DFT results

* Cd2Hg4Se3S3 (space group P1): HISS+SOC calculated bandgap energy 1.03 eV
* MgMo₂O₄ (space group Fd3̄m, #227), pressurized to 6 GPa: MS-PBEl calculated bandgap energy 0.00 eV